Relaxed structures from a DFT study of one Ne atom in amorphous Ta2O5

They can include metastable forms, forms that only their symmetry keeps from distorting, and reference structures, such as a clean host or a free molecule. Many lattices were held, and may come from another functional. Learned potentials proposed many of the starting structures, and made any amorphous part.

A cell of the film with one added Ne (1 Ne, 75 O and 30 Ta atoms), relaxed in r2SCAN+rVV10:
106
Lattice="11.4141 -0.3485 -0.2164 -0.3485 11.3218 0.1298 -0.2164 0.1297 11.1286" pbc="T T T"
O 3.334 2.27 -0.002
O 9.565 10.365 0.017
O 10.358 6.474 0.138
O 8.626 4.299 0.254
Ta 5.005 10.032 0.525
Ta 0.333 0.057 0.554
Ta 8.568 0.561 0.553
O 6.134 5.509 0.7
O 6.852 10.738 1.041
O -0.082 3.701 1.152
Ta 6.91 3.81 1.329
Ta 10.353 4.912 1.31
O 7.81 2.054 1.368
O 8.647 8.269 1.432
O 10.302 0.762 1.522
O 5.207 3.034 1.537
O 4.615 -0.112 1.824
O 5.072 8.597 1.821
O 1.498 1.682 1.928
Ta 3.36 2.587 1.919
O 2.766 4.311 2.137
O 0.571 10.461 2.246
O 0.57 5.921 2.265
Ta -0.051 2.519 2.773
O 9.882 3.517 2.799
O 9.271 5.936 2.79
O 2.152 7.969 2.845
Ta 2.374 6.053 2.934
O 7.251 4.309 3.044
O 10.843 8.036 3.012
O 4.262 6.373 3.05
Ta 8.996 7.892 3.317
O 3.775 1.82 3.561
Ta 5.295 7.953 3.556
O 7.085 7.484 3.724
Ta 1.102 9.321 3.676
Ta 4.609 0.013 3.754
O 8.746 9.827 3.834
O 10.68 1.012 4.049
O 2.59 10.425 4.035
O 0.877 3.43 4.145
O 5.383 9.816 4.07
Ta 8.875 4.516 4.219
O 6.269 1.082 4.279
O 2.04 5.761 4.746
O 8.446 2.842 4.96
O 10.568 4.84 5.113
O -0.087 10.181 5.081
Ta 9.622 10.872 5.082
O 4.161 7.906 5.211
O 9.51 7.577 5.256
O 7.89 5.464 5.552
O 1.308 8.173 5.618
Ta 7.02 1.892 5.725
O 4.264 0.048 5.821
Ta 0.811 4.349 5.872
O 8.626 0.528 6.042
O 5.673 3.156 6.142
O 2.529 3.304 6.214
Ta 2.932 6.983 6.234
Ne 1.518 0.801 6.27
O 4.145 5.458 6.328
Ta -0.275 8.834 6.69
O 9.852 9.877 6.762
Ta 8.623 6.622 6.851
Ta 4.091 3.706 7.048
O 7.363 7.903 7.126
O -0.049 3.365 7.169
O 1.52 5.681 7.201
O 6.519 0.709 7.272
O 10.385 7.048 7.512
O 7.996 2.647 7.731
Ta 4.404 11.235 7.663
O 5.2 9.528 7.884
O 3.106 7.407 8.047
Ta 8.535 0.693 8.089
O 4.261 1.842 8.123
O 0.788 9.393 8.102
O 10.334 0.983 8.192
O 8.217 5.353 8.297
O 1.777 2.029 8.707
O 7.689 10.305 8.73
O 2.757 10.772 8.669
O 3.853 4.583 8.766
Ta 6.617 8.665 8.843
Ta 0.104 2.869 9.081
O 5.855 6.811 9.114
Ta 2.119 6.038 9.213
Ta 8.154 3.784 9.294
O 9.981 3.557 9.466
O 1.073 4.526 9.572
O 8.399 8.028 9.64
Ta 3.17 1.228 9.707
O 8.17 1.462 9.945
O 1.234 7.526 9.925
Ta 1.636 9.457 9.851
O 6.273 3.868 9.968
Ta 5.125 5.491 10.137
O 4.865 0.272 10.184
O 5.924 9.081 10.508
O -0.006 1.754 10.644
O 3.375 6.061 10.679
O 1.524 11.311 10.782
O 3.205 9.262 10.864
O -0.099 9.581 10.884
Ta 9.509 8.357 11.034

A cell of the film with one added Ne (1 Ne, 75 O and 30 Ta atoms), relaxed in r2SCAN+rVV10:
106
Lattice="11.4141 -0.3485 -0.2164 -0.3485 11.3218 0.1298 -0.2164 0.1297 11.1286" pbc="T T T"
O 3.325 2.264 -0.034
O 9.582 10.349 -0.001
O 10.363 6.459 0.122
O 8.653 4.274 0.227
Ta 0.35 0.039 0.549
Ta 8.587 0.537 0.536
Ta 5.021 10.014 0.517
O 6.156 5.501 0.684
O 6.876 10.71 1.016
O -0.062 3.692 1.135
O 7.819 2.027 1.348
Ta 6.929 3.783 1.284
Ta 10.369 4.899 1.296
O 8.67 8.258 1.43
O 10.316 0.746 1.51
O 5.214 3.024 1.501
O 5.12 8.603 1.824
O 1.507 1.671 1.898
Ta 3.362 2.59 1.882
O 4.302 11.192 1.95
O 2.777 4.317 2.112
O 0.582 5.922 2.241
O 0.577 10.46 2.255
Ta -0.034 2.506 2.756
O 9.904 3.502 2.782
O 9.3 5.931 2.783
O 2.139 7.973 2.843
Ta 2.381 6.059 2.917
O 7.307 4.292 2.986
O 4.254 6.425 2.996
O 10.857 8.042 3.037
Ta 9.011 7.879 3.316
O 3.759 1.797 3.516
Ta 5.315 7.964 3.563
Ta 4.621 0.018 3.746
O 7.101 7.476 3.731
Ta 1.114 9.326 3.687
O 8.775 9.819 3.835
O 10.696 1.01 4.04
Ne 4.905 4.182 4.05
O 2.615 10.413 4.028
O 0.906 3.419 4.119
O 5.401 9.818 4.082
Ta 8.9 4.5 4.202
O 6.251 1.109 4.302
O 2.067 5.745 4.732
O 8.45 2.833 4.945
O 10.592 4.811 5.098
O -0.044 10.208 5.113
Ta 9.645 10.868 5.081
O 4.174 7.879 5.212
O 9.527 7.561 5.254
O 7.904 5.449 5.526
O 1.317 8.161 5.626
Ta 7.042 1.887 5.747
O 4.258 0.048 5.817
Ta 0.838 4.316 5.856
O 8.637 0.518 6.033
O 5.721 3.148 6.244
O 2.548 3.263 6.201
Ta 2.939 6.96 6.234
O 4.15 5.436 6.359
Ta -0.268 8.823 6.697
Ta 8.636 6.599 6.835
O 9.843 9.853 6.756
O -0.032 3.328 7.144
Ta 4.095 3.678 7.071
O 7.374 7.876 7.112
O 1.532 5.649 7.191
O 6.532 0.674 7.274
O 10.393 7.028 7.509
O 8.023 2.612 7.719
Ta 4.411 11.208 7.652
O 5.21 9.498 7.857
Ta 8.55 0.655 8.084
O 4.269 1.81 8.124
O 3.099 7.389 8.05
O 0.779 9.38 8.118
O 10.35 0.944 8.181
O 8.229 5.323 8.276
O 1.779 1.961 8.666
O 7.698 10.271 8.723
O 2.775 10.728 8.668
O 3.853 4.546 8.784
Ta 6.62 8.635 8.827
Ta 0.123 2.83 9.056
O 5.859 6.78 9.09
Ta 2.126 6.012 9.211
Ta 8.176 3.759 9.277
O 10 3.526 9.437
O 1.094 4.484 9.554
O 8.399 8.002 9.636
Ta 3.175 1.195 9.697
O 8.186 1.438 9.929
O 1.235 7.494 9.929
Ta 1.649 9.424 9.858
O 6.294 3.846 9.97
Ta 5.136 5.472 10.133
O 4.87 0.256 10.181
O 5.921 9.054 10.487
O 0.014 1.731 10.631
O 3.387 6.049 10.672
O 1.539 11.281 10.783
O 3.214 9.235 10.878
O -0.083 9.555 10.895
Ta 9.516 8.341 11.022

A cell of the film with one added Ne (1 Ne, 75 O and 30 Ta atoms), relaxed in r2SCAN+rVV10:
106
Lattice="11.4141 -0.3485 -0.2164 -0.3485 11.3218 0.1298 -0.2164 0.1297 11.1286" pbc="T T T"
Ta 9.716 8.25 -0.088
O 3.311 2.306 -0.024
O 9.557 10.394 -0.014
O 10.364 6.507 0.142
O 8.622 4.359 0.224
Ta 8.563 0.587 0.489
Ta 4.994 10.056 0.536
Ta 0.323 0.085 0.558
O 6.115 5.564 0.677
O 6.855 10.76 0.99
O -0.082 3.73 1.139
O 7.764 2.113 1.206
Ta 6.882 3.855 1.282
Ta 10.343 4.928 1.298
O 10.27 0.802 1.497
O 5.179 3.081 1.526
O 8.672 8.306 1.461
O 4.639 -0.085 1.841
O 5.083 8.63 1.839
O 1.472 1.69 1.891
Ta 3.335 2.627 1.896
O 2.746 4.351 2.12
O 0.554 5.946 2.272
O 0.502 10.473 2.268
Ta -0.058 2.535 2.765
O 9.862 3.515 2.774
O 9.258 5.941 2.784
Ta 2.357 6.087 2.935
O 2.139 8.002 2.851
O 7.246 4.316 3.006
O 4.248 6.414 3.064
O 10.846 8.021 3.068
Ne 8.107 0.62 3.178
Ta 8.993 7.878 3.34
O 3.714 1.842 3.534
Ta 5.283 7.991 3.578
O 7.073 7.514 3.746
Ta 1.075 9.341 3.688
Ta 4.567 0.047 3.777
O 8.802 9.784 3.899
O 10.721 1.01 4.041
O 2.559 10.456 4.018
O 0.871 3.465 4.117
O 5.369 9.862 4.084
Ta 8.854 4.509 4.201
O 6.106 1.176 4.43
O 2.023 5.785 4.747
O 8.414 2.834 4.924
O 10.548 4.833 5.093
O -0.052 10.22 5.138
Ta 9.645 10.89 5.108
O 4.147 7.935 5.232
O 9.519 7.563 5.279
O 7.883 5.467 5.537
O 1.291 8.182 5.638
O 4.182 0.015 5.845
Ta 6.992 1.973 5.806
Ta 0.798 4.363 5.86
O 8.607 0.545 6.021
O 2.498 3.294 6.198
O 5.684 3.262 6.234
Ta 2.911 7.003 6.24
O 4.105 5.47 6.339
Ta -0.287 8.838 6.715
O 9.833 9.883 6.78
Ta 8.613 6.618 6.851
Ta 4.043 3.721 7.066
O 7.361 7.902 7.132
O -0.071 3.376 7.153
O 1.494 5.689 7.201
O 6.493 0.712 7.283
O 10.363 7.054 7.541
O 7.996 2.648 7.699
Ta 4.378 11.229 7.669
O 5.186 9.528 7.878
Ta 8.541 0.67 8.052
O 4.239 1.849 8.119
O 3.075 7.419 8.058
O 0.767 9.399 8.128
O 10.336 0.979 8.167
O 8.193 5.342 8.286
O 1.755 2.014 8.679
O 7.683 10.298 8.721
O 2.741 10.771 8.69
O 3.809 4.591 8.778
Ta 6.599 8.667 8.846
Ta 0.093 2.873 9.059
O 5.823 6.817 9.081
Ta 2.088 6.052 9.217
Ta 8.139 3.779 9.288
O 9.962 3.554 9.45
O 1.052 4.529 9.565
Ta 3.152 1.24 9.705
O 8.365 8.029 9.67
O 8.16 1.473 9.878
O 1.213 7.538 9.945
Ta 1.623 9.467 9.875
O 6.254 3.889 9.977
Ta 5.098 5.513 10.123
O 4.84 0.292 10.194
O 5.889 9.086 10.501
O -0.027 1.766 10.625
O 3.353 6.083 10.676
O 1.515 11.331 10.801
O 3.187 9.279 10.897
O -0.106 9.6 10.903

A cell of the film with one added Ne (1 Ne, 75 O and 30 Ta atoms), relaxed in r2SCAN+rVV10:
106
Lattice="10.9757 0.3254 0.1783 0.3258 10.6961 0.3065 0.1779 0.3026 11.4036" pbc="T T T"
Ta 8.611 6.432 0.331
O 10.543 2.429 0.428
O 1.092 4.457 0.436
O 1.537 10.51 0.366
O 7.237 2.148 0.618
Ta 4.277 6.008 0.772
O 10.352 6.903 1.134
O 3.374 4.555 1.414
O 2.305 7.071 1.423
O 7.532 7.631 1.441
O 6.613 10.235 1.371
Ta 0.416 0.715 1.541
O 9.362 0.713 1.616
O 4.714 1.632 1.707
O 7.941 5.141 1.744
O 1.687 2.042 1.784
Ta 5.987 8.605 1.944
O 4.059 9.068 2.138
Ta 1.767 3.878 2.252
O 5.094 6.55 2.515
Ta 2.455 8.357 2.861
O 1.531 9.96 2.891
O 11.009 4.845 2.966
Ta 8.669 1.037 3.445
O 6.808 1.145 3.434
O 3.342 3.111 3.414
Ta 5.099 2.076 3.514
O 8.709 3.013 3.477
O 6.1 3.681 3.467
Ta 7.822 4.622 3.484
O 0.738 7.433 3.539
O 10.734 1.4 3.591
O 2.119 5.154 3.786
O 6.116 8.639 3.881
O 9.047 9.854 4.241
O 9.185 5.923 4.267
Ta 11.2 6.152 4.411
O 3.357 7.727 4.363
O 4.716 0.268 4.638
Ta 4.966 6.636 4.593
O 1.21 2.77 4.659
O 6.824 5.94 4.731
Ta 2.759 3.803 5.221
Ta 0.261 1.168 5.335
O 9.11 1.13 5.391
O 4.399 2.523 5.364
O 4.117 5.216 5.412
Ta 6.094 9.387 5.71
O 2.09 0.659 5.856
O 1.008 5.093 5.933
O 10.281 7.171 6.043
O 8.498 4.332 6.131
O 5.3 7.685 6.106
O 7.914 8.323 6.052
Ta 9.359 9.871 6.145
O 11.202 10.203 6.113
Ta 8.38 6.348 6.156
Ta 3.843 0.951 6.441
O 7.349 10.67 6.468
Ne 2.461 8.798 6.769
O 10.623 2.547 6.907
O 2.868 3.09 7.067
O 4.867 9.904 7.147
O 6.939 6.233 7.438
O 8.178 2.105 7.611
Ta 0.322 6.085 7.58
O 2.305 6.454 7.6
O 5.338 1.675 7.724
Ta 9.287 3.686 7.798
O 9.375 5.832 7.84
Ta 6.986 0.781 8.068
O 9.106 10.199 8.149
O 10.931 8.225 8.233
O 3.123 0.935 8.366
O 11.154 4.486 8.493
O 4.72 4.598 8.486
O 0.711 10.564 8.84
Ta 3.455 2.837 8.947
O 7.647 4.131 8.947
Ta 3.456 6 8.937
O 4.997 7.201 8.995
O 6.681 9.659 9.049
Ta 6.498 5.529 9.122
O 2.489 4.388 9.565
O 3.269 9.268 9.563
Ta 10.278 9.463 9.562
O 9.775 2.861 9.658
O 0.676 6.064 9.705
O 1.773 2.174 9.851
Ta 5.135 9.074 9.88
Ta 2.144 10.792 9.911
O 7.202 1.252 9.95
Ta 0.339 3.898 10.282
O 7.524 6.547 10.316
O 4.697 2.594 10.364
O 9.293 8.225 10.508
O 0.896 8.628 10.592
O 3.101 6.67 10.701
O 5.067 10.708 10.89
O 9.774 10.87 10.858
O 9.74 5.13 10.997
O 5.437 5.36 10.974
Ta 9.002 1.863 11.131
Ta 1.132 6.949 11.363
Ta 5.784 1.45 11.47
O 5.355 8.127 11.569

A cell of the film with one added Ne (1 Ne, 75 O and 30 Ta atoms), relaxed in r2SCAN+rVV10:
106
Lattice="10.9757 0.3254 0.1783 0.3258 10.6961 0.3065 0.1779 0.3026 11.4036" pbc="T T T"
Ta 8.606 6.394 0.32
O 10.558 2.438 0.411
O 1.112 4.436 0.411
O 1.516 10.53 0.366
O 7.217 2.179 0.6
Ta 4.288 6.012 0.761
O 10.366 6.791 1.105
O 3.391 4.55 1.395
O 2.319 7.065 1.414
O 7.528 7.597 1.448
O 6.625 10.229 1.356
Ta 0.399 0.728 1.552
O 9.333 0.823 1.651
O 4.712 1.617 1.709
O 7.945 5.106 1.733
O 1.684 2.037 1.799
Ta 6.003 8.601 1.942
Ne 9.94 9.042 1.965
O 4.069 9.067 2.139
Ta 1.784 3.879 2.232
O 5.088 6.55 2.514
Ta 2.466 8.355 2.853
O 1.519 9.945 2.865
O 11.026 4.819 2.971
O 6.811 1.154 3.447
O 3.343 3.112 3.401
Ta 8.672 1.054 3.498
Ta 5.097 2.071 3.514
O 8.716 3.025 3.542
O 6.097 3.679 3.467
Ta 7.815 4.624 3.486
O 0.747 7.413 3.522
O 10.747 1.378 3.623
O 2.128 5.145 3.779
O 6.129 8.643 3.88
O 9.191 5.926 4.256
O 9.038 9.867 4.281
Ta 11.208 6.143 4.407
O 3.353 7.736 4.372
O 4.718 0.259 4.641
Ta 4.959 6.634 4.593
O 1.233 2.731 4.71
O 6.825 5.944 4.721
Ta 2.758 3.797 5.215
Ta 0.267 1.136 5.372
O 9.133 1.111 5.44
O 4.381 2.505 5.355
O 4.124 5.215 5.422
Ta 6.094 9.383 5.711
O 2.083 0.593 5.893
O 1.028 5.107 5.935
O 10.288 7.177 6.034
O 8.504 4.334 6.123
Ta 8.384 6.347 6.148
O 5.308 7.677 6.103
O 7.919 8.315 6.067
O 11.215 10.162 6.141
Ta 9.37 9.845 6.182
Ta 3.836 0.932 6.447
O 7.344 10.66 6.48
O 10.629 2.535 6.93
O 2.869 3.083 7.061
O 4.846 9.881 7.145
O 6.936 6.223 7.422
O 8.162 2.121 7.599
Ta 0.321 6.104 7.577
O 2.29 6.581 7.59
O 5.329 1.674 7.718
Ta 9.287 3.691 7.792
O 9.375 5.84 7.831
Ta 6.985 0.79 8.068
O 10.859 8.23 8.25
O 9.096 10.22 8.177
O 3.127 0.944 8.376
O 11.154 4.498 8.472
O 4.713 4.619 8.467
Ta 3.465 2.854 8.934
O 7.649 4.133 8.946
Ta 3.447 6.037 8.899
O 0.698 10.564 8.869
O 4.998 7.212 8.988
O 6.666 9.669 9.049
Ta 6.496 5.529 9.109
O 2.485 4.413 9.512
O 9.782 2.852 9.64
O 3.252 9.274 9.574
Ta 10.257 9.472 9.602
O 0.677 6.069 9.69
O 1.779 2.198 9.847
O 7.201 1.256 9.948
Ta 5.123 9.086 9.88
Ta 2.143 10.811 9.919
Ta 0.351 3.891 10.257
O 7.537 6.55 10.289
O 4.699 2.607 10.361
O 9.273 8.246 10.562
O 0.87 8.614 10.616
O 3.111 6.664 10.683
O 5.054 10.717 10.892
O 9.767 10.888 10.903
O 9.734 5.107 10.963
O 5.46 5.366 10.973
Ta 8.996 1.895 11.135
Ta 1.146 6.93 11.356
Ta 5.781 1.455 11.467
O 5.358 8.134 11.563

A cell of the film with one added Ne (1 Ne, 75 O and 30 Ta atoms), relaxed in r2SCAN+rVV10:
106
Lattice="10.9757 0.3254 0.1783 0.3258 10.6961 0.3065 0.1779 0.3026 11.4036" pbc="T T T"
O 1.547 10.5 0.323
O 10.557 2.386 0.378
O 1.068 4.442 0.413
Ta 8.58 6.327 0.382
O 7.284 2.074 0.603
Ta 4.136 6.105 0.684
Ne 5.923 4.057 1.116
O 10.304 6.866 1.166
O 3.355 4.574 1.307
O 6.62 10.2 1.28
O 2.298 7.036 1.397
O 7.485 7.566 1.43
Ta 0.439 0.698 1.51
O 9.401 0.667 1.591
O 4.774 1.623 1.678
O 1.703 2.037 1.754
O 8.051 5.116 1.907
Ta 5.978 8.594 1.888
O 4.051 9.052 2.073
Ta 1.803 3.868 2.223
O 5.024 6.556 2.436
Ta 2.473 8.338 2.848
O 1.574 9.948 2.851
O 11.048 4.818 2.979
O 3.419 3.15 3.345
Ta 8.695 0.95 3.413
O 6.836 1.063 3.387
Ta 5.13 2.032 3.506
O 8.775 2.914 3.506
O 0.754 7.437 3.502
O 10.775 1.345 3.57
O 6.19 3.595 3.619
Ta 7.913 4.533 3.637
O 2.155 5.159 3.753
O 6.12 8.642 3.828
Ta 0.265 5.831 4.218
O 9.118 9.784 4.231
O 9.248 5.936 4.285
O 3.38 7.753 4.359
Ta 4.998 6.628 4.529
O 1.297 2.709 4.618
O 6.854 5.969 4.708
O 5.051 10.948 4.915
Ta 2.785 3.803 5.184
Ta 0.287 1.122 5.301
O 4.356 2.479 5.329
O 9.156 1.056 5.375
O 4.167 5.206 5.353
Ta 6.103 9.37 5.667
O 2.086 0.595 5.876
O 1.045 5.101 5.912
O 8.468 4.331 6.036
O 10.319 7.215 6.04
O 7.926 8.313 6.011
Ta 8.415 6.383 6.133
O 5.324 7.67 6.053
Ta 9.419 9.819 6.145
O 11.263 10.156 6.119
Ta 3.84 0.921 6.434
O 7.362 10.639 6.429
O 10.635 2.574 6.819
O 2.859 3.12 7.035
O 4.859 9.873 7.119
O 6.986 6.293 7.442
O 8.201 2.09 7.53
Ta 0.35 6.084 7.575
O 2.295 6.528 7.639
O 5.359 1.658 7.657
Ta 9.292 3.665 7.733
O 9.396 5.788 7.771
Ta 7.002 0.773 8.01
O 9.102 10.166 8.129
O 10.899 8.203 8.246
O 3.132 0.985 8.347
O 4.724 4.611 8.333
O 11.166 4.472 8.46
Ta 3.464 2.9 8.904
O 7.623 4.106 8.863
Ta 3.523 6.048 8.921
O 5.001 7.306 8.862
O 0.652 10.549 8.87
O 6.68 9.685 9.027
Ta 6.482 5.504 9.053
O 2.514 4.444 9.541
O 3.225 9.322 9.519
O 9.764 2.839 9.59
Ta 10.209 9.397 9.596
O 0.577 6.023 9.708
O 1.762 2.226 9.813
Ta 5.103 9.107 9.801
O 7.197 1.282 9.887
Ta 2.119 10.847 9.866
Ta 0.333 3.884 10.245
O 4.728 2.635 10.31
O 7.425 6.353 10.444
O 9.216 8.116 10.486
O 5.079 5.508 10.642
O 2.986 6.821 10.607
O 0.795 8.591 10.618
O 5.04 10.743 10.841
O 9.697 10.81 10.863
O 9.701 5.045 11.021
Ta 9.018 1.838 11.089
Ta 5.785 1.435 11.404
Ta 1.057 6.91 11.352
O 5.341 8.15 11.482

A cell of the film with one added Ne (1 Ne, 75 O and 30 Ta atoms), relaxed in r2SCAN+rVV10:
106
Lattice="10.9757 0.3254 0.1783 0.3258 10.6961 0.3065 0.1779 0.3026 11.4036" pbc="T T T"
O 1.1 4.464 0.449
Ta 8.616 6.433 0.353
O 1.527 10.515 0.407
O 10.543 2.432 0.468
O 7.237 2.146 0.652
Ta 4.29 6.014 0.787
O 10.362 6.894 1.155
O 3.385 4.555 1.41
O 2.314 7.073 1.441
O 6.613 10.234 1.399
O 7.539 7.624 1.473
Ta 0.41 0.714 1.59
O 9.36 0.715 1.659
O 4.71 1.62 1.733
O 7.93 5.126 1.746
O 1.685 2.04 1.822
Ta 5.996 8.604 1.975
O 4.066 9.06 2.174
Ta 1.783 3.881 2.256
O 5.098 6.542 2.537
Ta 2.461 8.348 2.893
O 1.535 9.95 2.925
O 11.015 4.805 2.998
O 3.341 3.128 3.417
Ta 8.664 1.032 3.49
O 6.801 1.141 3.484
Ta 5.086 2.067 3.535
O 8.703 3.008 3.506
O 6.094 3.667 3.495
Ta 7.821 4.62 3.49
O 0.739 7.412 3.546
O 10.733 1.383 3.643
O 2.114 5.141 3.805
O 6.129 8.617 3.913
O 9.18 5.94 4.255
O 9.042 9.846 4.276
Ta 11.197 6.138 4.426
O 3.356 7.715 4.398
Ta 4.968 6.614 4.614
O 1.233 2.706 4.746
O 6.831 5.911 4.761
O 5.038 10.916 4.982
Ta 2.738 3.791 5.247
Ta 0.253 1.118 5.4
O 9.11 1.107 5.438
O 4.309 2.446 5.362
O 4.123 5.193 5.426
Ta 6.085 9.363 5.743
O 2.063 0.565 5.935
O 1.021 5.092 5.958
O 8.618 4.34 6.135
O 10.289 7.157 6.056
O 5.31 7.649 6.131
O 7.924 8.308 6.084
Ta 8.397 6.337 6.174
Ta 9.35 9.841 6.181
O 11.197 10.152 6.152
Ne 6.185 3.74 6.426
Ta 3.82 0.888 6.484
O 7.335 10.646 6.504
O 10.628 2.496 6.978
O 2.872 3.109 7.106
O 4.834 9.843 7.186
O 6.956 6.218 7.454
O 8.158 2.133 7.629
Ta 0.327 6.097 7.604
O 2.303 6.555 7.614
O 5.326 1.622 7.737
Ta 9.311 3.689 7.835
O 9.386 5.846 7.879
Ta 6.999 0.782 8.094
O 9.103 10.22 8.183
O 10.887 8.23 8.253
O 3.11 0.943 8.409
O 11.165 4.486 8.513
O 4.717 4.618 8.518
Ta 3.449 6.031 8.938
O 0.707 10.57 8.88
Ta 3.447 2.852 8.972
O 7.667 4.144 8.977
O 5.007 7.207 9.018
Ta 6.507 5.535 9.147
O 6.683 9.661 9.08
O 2.483 4.412 9.567
O 3.264 9.276 9.6
Ta 10.274 9.473 9.596
O 9.786 2.858 9.693
O 0.679 6.076 9.72
O 1.773 2.191 9.895
Ta 5.135 9.08 9.903
O 7.201 1.26 9.977
Ta 2.139 10.796 9.954
Ta 0.346 3.898 10.304
O 7.536 6.562 10.331
O 4.703 2.603 10.385
O 9.292 8.24 10.551
O 0.894 8.632 10.616
O 3.111 6.678 10.712
O 5.068 10.714 10.915
O 9.769 10.876 10.898
O 9.746 5.133 11.017
O 5.466 5.367 11.005
Ta 9.007 1.87 11.172
Ta 1.141 6.952 11.384
Ta 5.784 1.452 11.487
O 5.363 8.136 11.592

A cell of the film with one added Ne (1 Ne, 75 O and 30 Ta atoms), relaxed in r2SCAN+rVV10:
106
Lattice="11.6248 -0.4066 0.183 -0.3969 11.5827 -0.0749 0.1841 -0.0758 10.8159" pbc="T T T"
O 0.32 11.267 0.108
O 4.256 -0.143 0.366
O 11.075 4.914 0.427
O 0.491 7.688 0.356
Ta 4.91 7.596 0.503
O 7.251 4.018 0.585
O 4.291 4.063 0.864
O 9.71 9.325 0.925
O 5.779 6.03 1.055
O 3.064 7.34 1.107
Ta 10.706 -0.356 1.222
O 1.556 3.844 1.174
Ta 10.271 7.639 1.277
O 3.246 1.937 1.423
O 11.192 1.51 1.545
O 9.385 3.57 1.462
O 2.199 9.937 1.679
Ta 11.363 3.352 1.758
O 9.01 6.384 2.059
Ta 1.638 8.18 2.087
O 5.226 8.509 2.117
Ta 3.479 0.054 2.185
O 5.942 2.534 2.332
Ta 7.649 3.255 2.382
O 7.241 10.82 2.429
Ta 4.189 3.257 2.733
O 11.345 8.018 2.766
O 1.452 6.324 2.91
O 9.91 10.974 2.982
O 4.48 10.826 3.056
O 8.485 1.829 3.317
O 2.021 0.407 3.376
O 7.587 8.325 3.45
Ta 6.022 9.681 3.366
O 11.462 3.731 3.534
O 7.655 4.663 3.516
O 4.181 1.58 3.74
O 4.837 4.67 3.804
Ta 8.743 0.072 3.909
O 2.499 3.443 3.862
Ta 8.053 6.587 3.886
O 1.873 8.777 3.995
Ta 1.445 5.069 4.239
O 6.97 10.828 4.904
Ta 2.674 1.355 5.009
O 6.544 6.408 5.055
O 9.471 6.564 5.051
O 5.481 8.939 5.089
O 2.93 5.824 5.151
O 9.803 0.495 5.394
O 0.941 2.003 5.449
Ta 4.823 5.705 5.523
O 0.207 5.527 5.593
Ta 1.254 9.541 5.56
O 2.233 11.211 5.706
O 11.273 10.338 6.072
O 8.585 9.227 6.256
O 3.912 2.018 6.4
O 11.391 7.921 6.366
Ta 6.664 9.505 6.528
Ta 11.156 0.821 6.692
O 7.029 2.353 6.736
O 5.077 4.339 6.67
Ta 10.446 6.036 6.716
O 2.388 8.747 6.787
O 9.084 4.746 6.982
O 4.47 6.994 6.971
Ne 1.966 3.95 7.137
O 10.167 2.321 7.245
Ta 10.136 9.247 7.386
O 7.091 11.037 7.518
Ta 5.318 2.574 7.609
O 4.92 9.745 7.63
Ta 8.475 3.086 7.84
O 9.532 7.354 7.849
O 6.882 7.982 7.799
O 10.098 -0.37 7.933
O 0.889 0.928 7.892
Ta 3.683 8.236 8.074
O 11.533 5.666 8.389
O 0.047 9.925 8.486
O 5.246 0.941 8.599
O 6.733 3.695 8.761
O 2.788 10.499 8.818
O 8.362 1.572 9.045
O 2.312 7.298 9.056
O 8.897 9.36 9.113
Ta 1.155 11.331 9.114
Ta 8.53 -0.266 9.207
O 4.415 3.428 9.288
Ta 7.983 7.628 9.27
O 9.476 3.866 9.418
Ta 4.736 10.852 9.464
O 4.917 6.214 9.631
O 1.988 4.594 9.691
Ta 0.974 6.149 9.703
O 2.33 1.559 9.841
O 7.617 5.749 9.796
O 4.445 8.818 9.877
O 6.53 10.808 10.064
Ta 5.815 4.724 10.266
O 9.73 6.788 10.383
Ta 2.955 3.085 10.609
O 6.897 8.168 10.654
O 9.599 0.057 10.842
Ta 9.151 4.906 10.841
